diffusion of the O self-interstitial along the (110) twin boundary in monoclinic ZrO2, charge 0 by DFT (r2SCAN) (remark: this method missed its lab check) → E_seg relative to the same defect in bulk ZrO2 (negative = bound) -0.34 eV